DFT results

PBEsol predicts that AgCuAsO4 [I-4] has a total magnetic moment per atom of 0.13 μB/atom. vdW-DF-cx gives VMnSe₄ [#10] a total magnetic moment per atom of 0.68 μB/atom. M06-SX predicts that PdIrO₄ [#65] (under biaxial strain of +2.25% in the (001) plane) has a total magnetic moment per atom of 0.18 μB/atom. HSE06 predicts that IrSrF₆ [#148] has a total magnetic moment per atom of 0.12 μB/atom.